First-principles data

nickel trialuminide (NiAl3) (P-6m2, No. 187)
functional: DFT-PBE
remark: doubtful
mean Fermi velocity: 6.009 10⁵ m/s

alpha-Ta2C (P-3m1), +3% uniaxial strain along [0001]
functional: DFT-PBE
remark: doubtful
mean Fermi velocity: 3.830 10⁵ m/s

B11 TiAg (P4/nmm), +1.5% biaxial strain in the (001) plane
functional: PBE+rVV10L
remark: doubtful
mean Fermi velocity: 2.827 10⁵ m/s
energy relative to the unstrained cell: 3.675 meV/atom

B2 PdCu (Pm-3m, No. 221), under 10 GPa
functional: DFT-r2SCAN
mean Fermi velocity: 4.339 10⁵ m/s
Drude plasma energy (mean over directions): 6.250 eV
resistivity times mean free path, ρλ (mean over directions): 9.044 10⁻¹⁶ Ω m²

Ni3Si (Pm-3m), at 1.5 GPa
functional: AM05
mean Fermi velocity: 1.669 10⁵ m/s

D022 vanadium trialuminide (I4/mmm, No. 139), uniaxial [110] strain of +1.5%
functional: DFT (LDA)
mean Fermi velocity: 2.157 10⁵ m/s
energy relative to the unstrained cell: 3.004 meV/atom
uniaxial stress, positive in tension: 4.483 GPa

Ni3Ge (Pm-3m, No. 221), lattice fixed to that of Ni3Sn
functional: LDA+SOC
mean Fermi velocity: 1.261 10⁵ m/s
largest spin moment on one atom: 0.000 μB

B2 cobalt aluminide, uniaxial [001] strain of -2%
functional: DFT-PBEsol
remark: doubtful
mean Fermi velocity: 2.902 10⁵ m/s

dhcp silver, starting from the P63/mmc structure
functional: PBE+D3(BJ)
remark: doubtful
mean Fermi velocity: 13.72 10⁵ m/s

LaPb3 (Pm-3m, No. 221)
functional: PBE+D3(BJ)
remark: doubtful
mean Fermi velocity: 5.671 10⁵ m/s

NaCl-type lanthanum antimonide, -1% isotropic strain within the (001) plane
functional: DFT-PBEsol
mean Fermi velocity: 4.967 10⁵ m/s
Drude plasma energy (mean over directions): 1.673 eV
Drude plasma energy (in the basal plane): 1.669 eV
Drude plasma energy (along c): 1.683 eV
resistivity times mean free path, ρλ (mean over directions): 92.02 10⁻¹⁶ Ω m²
resistivity times mean free path, ρλ (in the basal plane): 92.29 10⁻¹⁶ Ω m²

AlCu3 (Pmmm, No. 47), lattice fixed to that of NiCu3
functional: DFT-PBE
remark: doubtful
mean Fermi velocity: 9.749 10⁵ m/s

PbGaSnH (P3m1, No. 156)
functional: DFT (LDA)
mean Fermi velocity: 5.843 10⁵ m/s

hexagonal close-packed lead
functional: DFT-PBEsol
remark: doubtful
mean Fermi velocity: 10.46 10⁵ m/s
energy relative to the fcc structure: 16.77 meV/atom

TaGa3 (I4/mmm, No. 139)
functional: DFT-PBEsol
remark: doubtful
mean Fermi velocity: 3.750 10⁵ m/s

hcp zinc (P6_3/mmc, No. 194)
functional: DFT (LDA)
remark: doubtful
mean Fermi velocity: 14.05 10⁵ m/s

antimony monoiodide (SbI) (P6_3/mmc, No. 194)
functional: DFT-PBEsol
remark: doubtful
mean Fermi velocity: 7.453 10⁵ m/s

Ti2Ag (I4/mmm, No. 139), lattice fixed to that of Zr2Ag
functional: DFT-PBE
mean Fermi velocity: 3.019 10⁵ m/s

L11 PtCu, under 10 GPa
functional: DFT-r2SCAN
mean Fermi velocity: 8.297 10⁵ m/s
Drude plasma energy (mean over directions): 7.404 eV
Drude plasma energy (in the basal plane): 8.286 eV
resistivity times mean free path, ρλ (mean over directions): 7.969 10⁻¹⁶ Ω m²
resistivity times mean free path, ρλ (in the basal plane): 6.466 10⁻¹⁶ Ω m²
resistivity times mean free path, ρλ (along c): 14.89 10⁻¹⁶ Ω m²

Ta2WRu (P4/mmm)
functional: DFT-PBE
remark: doubtful
mean Fermi velocity: 3.436 10⁵ m/s

Pt2CuAl (P4/mmm, No. 123)
functional: DFT-r2SCAN
remark: doubtful
mean Fermi velocity: 6.235 10⁵ m/s

tetragonal zirconium dihydride
functional: LAK
remark: doubtful
mean Fermi velocity: 4.082 10⁵ m/s

L12 PdCu3 (Pm-3m, No. 221)
functional: WC
remark: doubtful
mean Fermi velocity: 6.912 10⁵ m/s

AuPd2In (P-3m1, No. 164), lattice fixed to that of AuAg2In
functional: DFT-PBEsol
remark: doubtful
mean Fermi velocity: 5.601 10⁵ m/s